[MN12-SX] In2GaAl3As6 (P1), Tl dopant on a Ga site, 1 in 4: calculated largest gap near E_F = 1.291 eV, calculated electronic gap between occupied and empty levels = 1.291 eV
[r2SCAN+D3(BJ)] Fr3LuF6 (I4/m), neutral missing Fr atom (8-fold site), 30-atom cell, from the pure elements (remark: doubtful: it includes the strain energy of another functional's geometry): E_form = 6.3 eV
[DFT-PBEsol] CoIrGe2 (P2_1): average volume per atom = 13 Å3/atom
[DFT (LDA)] YInO3 (yttrium indium oxide) (Pnma), (001) surface, 10.9 Å film: electron affinity (EA) = 4.1 eV
[DFT-r2SCAN] CuBC4N4 (copper(I) tetracyanoborate) (P-43m), Te dopant on a Cu site, 1 in 4: substitution energy = 3.5 eV
[DFT-HSE06] Sn2GeTe4 (P-1), Bi dopant on a Sn site, 1 in 10: density of states N(E) averaged over approximately E_F ± 0.4 eV = 0.306 states/eV per atom
[DFT-PBEsol] BaFeP (P4/nmm): average volume per atom = 24 Å3/atom
[r2SCAN+SOC] Au4InSn2 (Pbam), (010) surface, 5.2 Å film: E_vac − E_F = 4.3 eV
[DFT (LDA)] VCr3 (Cmcm) (remark: doubtful: it includes the strain energy of another functional's geometry): formation energy = 0.0 eV atom⁻¹
[optPBE-vdW] SnI2 (C2/m), Te substituting for I (site 2 of 3), 1 in 18 (remark: doubtful: the moment doesn't fit the electron count, so bands are partly filled on this k-mesh): total spin moment m_s of the cell = 0.748 μB, max. atomic spin moment m_s = 0.195 μB
[rev-vdW-DF2] BaPd3Ga2 (P6/mmm), neutral missing Ba atom, 36-atom cell: density of states N(E) averaged over approximately E_F ± 0.4 eV = 0.316 states/eV per atom
[r2SCAN+D3(BJ)] La3Ir3Ga2 (Cmcm): average volume per atom = 22 Å3/atom
[DFT-PBEsol] Ru3CuAl2 (P-3m1), (10-10) surface, 7.3 Å film: E_vac − E_F = 4.7 eV
[DFT-PBEsol] Be2Zr (P6/mmm), (11-20) surface, 9.5 Å film: E_vac − E_F = 4.0 eV
[DFT-PBEsol] MgPd2 (Pnma), (001) surface, 4.1 Å film: E_vac − E_F = 4.0 eV
[DFT-PBEsol] BaRhCu2 (R3m): formation energy = -0.1 eV atom⁻¹